Simulation summary

Formula	Symmetry	Method	Remark	Energy of formation [eV/atom]
AgCdAlTe3	Cm	DFT-HSE06	-	-0.51
Ta<sub>2</sub>Nb<sub>5</sub>	R-3m, #166	PET-MAD-S 1.6 (machine-learned potential)	-	0.00
In<sub>4</sub>AlPAs<sub>4</sub>	I-4m2, #119	PET-MAD-S 1.6 (machine-learned potential)	-	-0.42
Cs<sub>2</sub>TcBr<sub>6</sub>	Fm-3m, #225	DFT (LDA)	doubtful: it includes the strain energy of another functional's geometry	-1.32
ordered GeSe<sub>0.5</sub>Te<sub>0.5</sub>	R3m, #160	MACE-MPA-0 (machine-learned potential)	-	-0.16
tungsten diarsenide	Cmc2<sub>1</sub>, #36	PET-OMat-S (machine-learned potential)	-	0.02
Pb<sub>2</sub>Sn<sub>4</sub>S<sub>3</sub>Se<sub>3</sub>	P-3m1, #164	r2SCAN+rVV10	-	-0.54
RuNi3Si2	Pmc21	DFT-PBEsol	-	-0.61
Sc<sub>4</sub>CoSb	C2/c, #15	PET-OMat-S+D3(BJ) (machine-learned potential)	-	-0.52
P4SeS5	P1	PET-OMat-S+D3(BJ) (machine-learned potential)	-	-0.20
TlCdSbCl<sub>6</sub>	P312, #149	PET-OMat-S (machine-learned potential)	-	-1.18
CsRbAg<sub>2</sub>Br<sub>6</sub>	I-4m2, #119	r2SCAN+D3(BJ)	doubtful: it includes the strain energy of another functional's geometry	-1.24
Sb<sub>2</sub>SeTe<sub>2</sub>	P2<sub>1</sub>/m, #11	r2SCAN+D3(BJ)	-	-0.16
LaMoO<sub>4</sub>	C2/c, #15	DFT-PBEsol	-	-2.69
HfMn<sub>4</sub>P<sub>2</sub>	P4<sub>2</sub>/mnm, #136	PET-OMat-S (machine-learned potential)	-	-0.76
NbFeSe2	P21/c	MACE-MPA-0 (machine-learned potential)	doubtful: it includes the strain energy of another functional's geometry	-0.53
monazite-type lanthanum chromate(V)	-	DFT-PBEsol	-	-2.66
Na<sub>6</sub>AsBi	P-6m2, #187	DFT-HSE06	-	-0.45
ordered Ca<sub>3</sub>Ga<sub>0.5</sub>Al<sub>0.5</sub>	I4/mmm, #139	DFT-HSE06	doubtful: it includes the strain energy of another functional's geometry	-0.15
Ti<sub>6</sub>V<sub>6</sub>CrCu<sub>2</sub>	Fmmm, #69	optPBE-vdW	doubtful: it includes the strain energy of another functional's geometry	-0.02
ZrNbSe<sub>4</sub>	P2/m, #10	DFT-r2SCAN	doubtful: it includes the strain energy of another functional's geometry	-1.23
Hg<sub>2</sub>ZnSeTe<sub>2</sub>	Cm, #8	DFT-PBEsol	-	-0.26
YScIrZn	F-43m, #216	PET-OMAD-S (machine-learned potential)	-	-0.64
Ni<sub>2</sub>SnSb	P-6m2, #187	vdW-DF	doubtful: it includes the strain energy of another functional's geometry	-0.01